DFT results

vdW-DF-cx predicts that hcp Dy (P63/mmc) (remark: 4f moments left out) has a spin contribution to the Dy magnetic moment of 0.00 μB. In the lab, it shows an ordered moment of 9.5 μB (for Dy, same in ferromagnetic and helical states, neutron diffraction).